First-principles data

According to DFT-r2SCAN, the Al 2p photoelectron line of WAl5 intermetallic (P6322, No. 182) (reference: aluminium, in space group 225) has a core-level binding energy referenced to the Fermi level of 72.59 eV, a shift in binding energy of -0.11 eV, an initial-state component of the XPS chemical shift of -0.37 eV and a final-state relaxation component of ΔBE of 0.26 eV. At the DFT-HSE06 level, the Si 2p3/2 core level of C54 TiSi2 (Fddd) shows a core-level binding energy referenced to the Fermi level of 98.98 eV. According to DFT-r2SCAN, the Se 3d photoelectron line of AgPSe (Pnma, No. 62) (reference: 2H-NbSe2, in space group 194) has a core-level binding energy referenced to the Fermi level of 54.20 eV, a shift in binding energy of 1.10 eV, an initial-state component of the XPS chemical shift of 0.79 eV and a final-state relaxation component of ΔBE of 0.31 eV. According to DFT-r2SCAN, the Ti 2p photoelectron line of titanium copper oxide (Ti3Cu3O) (Fd-3m, No. 227) (reference: titanium, in space group 194) has a core-level binding energy referenced to the Fermi level of 454.09 eV, a shift in binding energy of 0.29 eV, an initial-state component of the XPS chemical shift of 0.38 eV and a final-state relaxation component of ΔBE of -0.09 eV. According to DFT-r2SCAN, the Te 3d photoelectron line of silver antimony ditelluride (R-3m, No. 166) (reference: NiTe2, in space group 164) has a core-level binding energy referenced to the Fermi level of 572.52 eV, a shift in binding energy of -0.10 eV, an initial-state component of the XPS chemical shift of -0.32 eV and a final-state relaxation component of ΔBE of 0.22 eV. According to DFT-r2SCAN, the Ti 2p core level of Cu2TiTe3 (C2/m) (reference: titanium, in space group 194) has a core-level binding energy referenced to the Fermi level of 454.78 eV, a shift in binding energy of 0.98 eV, an initial-state component of the XPS chemical shift of 1.14 eV and a final-state relaxation component of ΔBE of -0.16 eV. According to DFT-r2SCAN, the Ti 2p photoelectron line of titanium telluride (Ti3Te4) (C2/m, No. 12) (reference: titanium, in space group 194) has a core-level binding energy referenced to the Fermi level of 453.16 eV, a shift in binding energy of -0.64 eV, an initial-state component of the XPS chemical shift of 0.40 eV and a final-state relaxation component of ΔBE of -1.04 eV. At the DFT-r2SCAN level, the Ti 2p photoelectron line of hafnium titanium nitride (HfTiN2) (P4/mmm, No. 123) (reference: titanium, in space group 194) shows a core-level binding energy referenced to the Fermi level of 454.67 eV, a shift in binding energy of 0.87 eV, an initial-state component of the XPS chemical shift of 1.23 eV and a final-state relaxation component of ΔBE of -0.35 eV. According to DFT-r2SCAN, the Si 2p photoelectron line of zirconium rhodium silicide (Zr3Rh7Si4) (C2/m, No. 12) (reference: silicon, in space group 227) has a core-level binding energy referenced to the Fermi level of 98.86 eV, a shift in binding energy of 0.07 eV, an initial-state component of the XPS chemical shift of 0.29 eV and a final-state relaxation component of ΔBE of -0.22 eV. According to DFT-r2SCAN, the Ba 3d core level of ThCr2Si2-type BaCo2As2 (I4/mmm) (reference: barium, in space group 229) has a core-level binding energy referenced to the Fermi level of 779.96 eV, a shift in binding energy of -0.54 eV, an initial-state component of the XPS chemical shift of -0.91 eV and a final-state relaxation component of ΔBE of 0.37 eV. At the DFT-r2SCAN level, the Mo 3d core level of B19 MoRh (Pmma) (reference: molybdenum, in space group 229) shows a core-level binding energy referenced to the Fermi level of 227.47 eV, a shift in binding energy of -0.43 eV, an initial-state component of the XPS chemical shift of -0.25 eV and a final-state relaxation component of ΔBE of -0.18 eV. According to DFT-r2SCAN, the Zn 2p photoelectron line of hafnium zinc nitride (Hf3Zn3N) (Fd-3m, No. 227) (reference: zinc, in space group 194) has a core-level binding energy referenced to the Fermi level of 1021.38 eV, a shift in binding energy of -0.42 eV, an initial-state component of the XPS chemical shift of -0.20 eV and a final-state relaxation component of ΔBE of -0.22 eV. According to DFT-r2SCAN, the Ba 3d photoelectron line of barium iridium oxide (BaIr2O6) (P-31m, No. 162) (reference: barium, in space group 229) has a core-level binding energy referenced to the Fermi level of 779.32 eV, a shift in binding energy of -1.18 eV, an initial-state component of the XPS chemical shift of -2.75 eV and a final-state relaxation component of ΔBE of 1.57 eV. At the DFT-r2SCAN level, the Si 2p core level of Ti3P-type Nb3Si (P42/n) (reference: silicon, in space group 227) shows a core-level binding energy referenced to the Fermi level of 98.10 eV, a shift in binding energy of -0.69 eV, an initial-state component of the XPS chemical shift of -0.50 eV and a final-state relaxation component of ΔBE of -0.19 eV. According to DFT-r2SCAN, the Au 4f core level of Au (Im-3m) (reference: gold, in space group 225) has a core-level binding energy referenced to the Fermi level of 83.76 eV, a shift in binding energy of -0.24 eV, an initial-state component of the XPS chemical shift of -0.23 eV and a final-state relaxation component of ΔBE of -0.01 eV. At the DFT-r2SCAN level, the In 3d photoelectron line of YSc3In4 intermetallic (Pmma, No. 51) (reference: indium, in space group 139) shows a core-level binding energy referenced to the Fermi level of 443.68 eV, a shift in binding energy of -0.22 eV, an initial-state component of the XPS chemical shift of -0.19 eV and a final-state relaxation component of ΔBE of -0.03 eV. According to DFT-r2SCAN, the W 4f core level of TiW7 (Im-3m) (reference: tungsten, in space group 229) has a core-level binding energy referenced to the Fermi level of 30.83 eV, a shift in binding energy of -0.57 eV, an initial-state component of the XPS chemical shift of -0.54 eV and a final-state relaxation component of ΔBE of -0.03 eV. According to DFT-HSE06, the Ca 2p3/2 photoelectron line of CaMgRhIn3 intermetallic (Pmma, No. 51) has a core-level binding energy referenced to the Fermi level of 345.14 eV. At the DFT-r2SCAN level, the Ir 4f core level of CrIr3 (Pm-3m) (reference: iridium, in space group 225) shows a core-level binding energy referenced to the Fermi level of 60.40 eV, a shift in binding energy of -0.40 eV, an initial-state component of the XPS chemical shift of -0.38 eV and a final-state relaxation component of ΔBE of -0.02 eV. At the DFT-r2SCAN level, the Sb 3d core level of YCuSb2 (P4/nmm) (reference: antimony, in space group 166) shows a core-level binding energy referenced to the Fermi level of 527.65 eV, a shift in binding energy of -0.55 eV, an initial-state component of the XPS chemical shift of -0.65 eV and a final-state relaxation component of ΔBE of 0.10 eV. At the DFT-r2SCAN level, the Zr 3d photoelectron line of ZrSn2 intermetallic (Fddd, No. 70) (reference: zirconium, in space group 194) shows a core-level binding energy referenced to the Fermi level of 179.15 eV, a shift in binding energy of 0.35 eV, an initial-state component of the XPS chemical shift of 0.41 eV and a final-state relaxation component of ΔBE of -0.06 eV. At the DFT-r2SCAN level, the Ge 3d core level of Y3Ge5 (Fdd2) (reference: germanium, in space group 227) shows a core-level binding energy referenced to the Fermi level of 28.78 eV, a shift in binding energy of -0.58 eV, an initial-state component of the XPS chemical shift of -0.26 eV and a final-state relaxation component of ΔBE of -0.33 eV. According to DFT-r2SCAN, the In 3d photoelectron line of MAX-phase Zr2InN (reference: indium, in space group 139) has a core-level binding energy referenced to the Fermi level of 443.63 eV, a shift in binding energy of -0.27 eV, an initial-state component of the XPS chemical shift of -0.32 eV and a final-state relaxation component of ΔBE of 0.04 eV. According to DFT-r2SCAN, the Al 2p photoelectron line of D0c Pt3Al (reference: aluminium, in space group 225) has a core-level binding energy referenced to the Fermi level of 73.00 eV, a shift in binding energy of 0.30 eV, an initial-state component of the XPS chemical shift of -0.28 eV and a final-state relaxation component of ΔBE of 0.58 eV.